DFT results

[GAM] Hg2GeTe4 (I-4), -3% (100) biaxial strain, out-of-plane dimension fixed: E(ε) − E(0) = 11.06 meV per atom, average of the two in-plane principal stresses (tension taken as positive) = -1.589 GPa